{"formula": "Ni3La2As4", "sg": "#115", "xc": "r2SCAN", "D_calc [g/cm^3]": 7.45}
{"formula": "TaTi7N8", "sg": "#225", "xc": "r2SCAN", "D(E_F) with spin-orbit interaction [per eV per atom]": 0.39, "cohesive energy with SOC [eV atom⁻¹]": 6.74}